Computed values

At the BEEF-vdW level, the (110) surface of RuPt (P4/nmm) (5.7 Å film) (remark: doubtful: it includes the strain energy of another functional's geometry) shows a surface energy of 2.42 J/m2.
At the DFT-PBEsol level, the (110) surface of Ti4Ru5Sn (P4/mmm) (8.7 Å film) shows a surface energy of 2.39 J/m2.
At the WC level, the (100) face of orthorhombic Hf2ZrNi (Pnma, no. 62) (8.8 Å film) (remark: doubtful: it includes the strain energy of another functional's geometry) shows a surface energy of 2.14 J/m2.
According to vdW-DF3-opt1, the (11-20) face of rhombohedral SrNiAl2 (R3m, no. 160) (8.4 Å film) (remark: doubtful: it includes the strain energy of another functional's geometry) has a surface energy of 1.12 J/m2.
At the rev-vdW-DF2 level, the (10-10) face of hexagonal FeB2 (P63/mmc, no. 194) (9.6 Å film) (remark: doubtful: it includes the strain energy of another functional's geometry) shows a surface energy of 2.73 J/m2.
According to DFT (r2SCAN), the (110) face of tetragonal V3PdCu (I4mm, no. 107) (8.5 Å film) has a surface energy of 2.28 J/m2.
According to DFT-PBEsol, the (100) face of monoclinic SrSnS2 (P21/m, no. 11) (4.2 Å film) has a surface energy of 0.46 J/m2.
According to DFT-PBEsol, the (0001) face of hexagonal Ag3InGa3 (P63/mmc, no. 194) (11.9 Å film) has a surface energy of 0.60 J/m2.
According to hybrid DFT (HSE06), the (10-11) face of rhombohedral RhPd4 (R-3m, no. 166) (9.4 Å film) (remark: doubtful: it includes the strain energy of another functional's geometry) has a surface energy of 1.63 J/m2.
According to hybrid DFT (HSE06), the (101) face of tetragonal RuNi2Al3 (P4/mmm, no. 123) (11.2 Å film) (remark: doubtful: it includes the strain energy of another functional's geometry) has a surface energy of 2.63 J/m2.
At the DFT-PBEsol level, the (10-10) face of trigonal Cd6S2Se3Te (P31m, no. 157) (12.9 Å film) shows a surface energy of 0.33 J/m2.
At the hybrid DFT (HSE06) level, the (100) face of tetragonal Zr2TaGe2 (P4/mbm, no. 127) (10.4 Å film) (remark: doubtful: it includes the strain energy of another functional's geometry) shows a surface energy of 2.57 J/m2.
At the DFT (LDA) level, the (11-20) surface of AuAg4In (P3m1) (8.9 Å film) (remark: doubtful: it includes the strain energy of another functional's geometry) shows a surface energy of 1.17 J/m2.
At the DFT-PBEsol level, the (110) surface of TiPt2Cu (P4/mmm) (6.8 Å film) shows a surface energy of 1.65 J/m2.
At the MACE-MPA-0 (machine-learned potential) level, the (110) surface of PdAgZn2 (Fm-3m) (4.3 Å film) shows a surface energy of 0.83 J/m2.
According to DFT (r2SCAN), the (11-20) face of rhombohedral Si4C3Sn (R3m, no. 160) (5.0 Å film) has a surface energy of 1.47 J/m2.